DFT results

[r2SCAN+rVV10 shifted to the HSE06 gap] monoclinic Na₃Pu₂SbSe₆ [C2/m]: calculated onset above band gap = 0.19 eV, onset of direct absorption at 10 per μm = 3.83 eV, efficiency of an ideal solar cell 0.5 μm thick by direct absorption = 11.5 %